{"compound": "Cu2 Ta1 Zr1", "space_group": "No. 99", "system": "at 2 GPa", "method": "DFT (PBE)", "cell volume per atom [Å³/atom]": 16.0}